{"formula": "amorphous indium gallium zinc oxide with an atomic ratio of In:Ga:Zn = 1:3:6", "case": "O atom (bonded to 2 Ga and 1 Zn; 2.57 Å from the defect) at an O vacancy with one H 2.5 Å away (charge -1; as H on metal; the missing O was bonded to 1 Ga and 2 Zn; the metals nearest to the vacant site are Zn at 1.3 Å, Ga at 1.7 Å, Ga at 2.8 Å, Zn at 2.9 Å and Zn at 3.4 Å)", "xc": "r²SCAN", "remark": "not checked against measurements; a learned potential made the glass; metals trap two of the electrons, and in HSE06 such forms are almost never as stable as charge +1; without the cell's charged background, about 0.2 eV higher per unit of positive charge; with the core hole its sign may differ", "initial-state contribution to the O 1s binding energy shift from the average over O atoms in the defect-free film [eV]": -0.17, "initial-state O 1s core-level binding energy shift relative to the same atom in the defect-free structure [eV]": 0.23}
{"formula": "rutile SnO2", "sg": "P42/mnm", "case": "Co on Sn's site, in its lowest form at each charge", "xc": "HSE06", "remark": "not checked against measurements", "relaxation volume ΔV_rel of the 0 charge state [Å³]": -10.5}